PET-OMat-S (machine-learned potential) gives LiTmS2 (R-3m) an energy of formation of -1.87 eV/atom.
TM predicts that Sr2BiI (P4/mmm) has an energy of formation of -1.30 eV/atom.
PET-MAD-S 1.6 (machine-learned potential) predicts that Au2CuGa (Fm-3m) has an energy of formation of -0.09 eV/atom.
r²SCAN predicts that CsMg3ZnNAs2 (Pmm2) has an energy of formation of -0.53 eV/atom.
PBEsol predicts that VSi (Fm-3m) has an energy of formation of -0.03 eV/atom.
HSE06 gives Mg8Pt4Pd2ZnAu (P2/m) an energy of formation of -0.79 eV/atom.
MACE-MPA-0 (machine-learned potential) predicts that VCo2 (Fd-3m) has an energy of formation of -0.03 eV/atom.
PET-OMAD-S (machine-learned potential) predicts that IrRhGa4 (P4/mmm) has an energy of formation of -0.36 eV/atom.
rSCAN predicts that Li2MgC2O6 (R-3) has an energy of formation of -2.14 eV/atom.
SG4 gives Pb2Cd2SnSe5 (P-1) (P-1 order with 60% unlike pairs) (remark: doubtful: it includes the strain energy of another functional's geometry) an energy of formation of -0.47 eV/atom.
PBEsol predicts that ScHf4Fe5 (P4/mmm) has an energy of formation of -0.34 eV/atom.
HSE06 predicts that NbIrSi (F-43m) has an energy of formation of -0.93 eV/atom.
r²SCAN+rVV10 gives Mn4GeTe5 (R-3m) (remark: not the ground state; doubtful: it includes the strain energy of another functional's geometry) an energy of formation of -0.41 eV/atom.
rVV10 predicts that C16H4F6P2S2 (P-1) (remark: doubtful: the cell isn't fully relaxed) has an energy of formation of -0.36 eV/atom.
HSE06+D3(BJ) predicts that C9H3Br2NO2S (C2/c) has an energy of formation of -0.07 eV/atom.
r²SCAN+rVV10 gives Cr2TaMoC4 (P2/m) an energy of formation of -0.16 eV/atom.
MS-PBEl gives HfSi (P6_3/mmc) an energy of formation of -0.05 eV/atom. As measured, HfSi (Pnma) has a formation enthalpy of -34 kcal/mol, or -0.737 eV/atom (298 K, listed as formation energy).
r²SCAN gives Al3HfRh8 (P3m1) an energy of formation of -0.33 eV/atom.
r²SCAN+D3(BJ) predicts that ScBr2I (C2/m) has an energy of formation of -2.02 eV/atom.
PET-MAD-S 1.6 (machine-learned potential) predicts that Zn3Hg5Se4Te4 (P3m1) (Cm order with 50% unlike pairs) has an energy of formation of -0.39 eV/atom.
MACE-MPA-0 (machine-learned potential) gives Nb4Si2BC (P312) an energy of formation of -0.58 eV/atom.
LDA predicts that V5Ru (P4/mmm) (remark: doubtful: it includes the strain energy of another functional's geometry) has an energy of formation of -0.17 eV/atom.
HSE06 predicts that Sn3Si (Imm2) (remark: doubtful: it includes the strain energy of another functional's geometry) has an energy of formation of 0.13 eV/atom.
HSE06 gives Pb2Bi2S5 (P3m1) (P3m1 order with 36% unlike pairs) (remark: doubtful: it includes the strain energy of another functional's geometry) an energy of formation of -0.38 eV/atom.